First-principles data

crystal  symmetry  case  functional  result
Ga3ZnAu4Sr2  P-4m2  -  r2SCAN  calculated bandgap energy 0.00 eV
AuAs2  Pa-3  -  r2SCAN  volume per atom 20.4 Å^3/atom
RuYCaSrO6  Pc  -  HSE06  calculated minimum direct energy gap 2.82 eV
ZnEu2P2  Cmc2_1  europium-151 Mössbauer spectra  r2SCAN  mean IS (vs. EuF3) -9.3 mm/s
BeFrF3  Pnma  -  r2SCAN shifted to the HSE06 gap with spin–orbit coupling  a-axis refractive index at 589 nm 1.46; real part of the refractive index for E ∥ b at 589 nm 1.46; refractive index for 589 nm light polarised parallel to the c-axis 1.47
In6YLa5  Immm  -  r2SCAN  E_form -0.64 eV per atom
ZnZrHfMg  P4mm  -  r2SCAN  total spin magnetization with SOC 0.16 μB per formula unit
Ti8PdSi2Bi4  I-42m  -  r2SCAN  N(E_F) 0.74 per eV per atom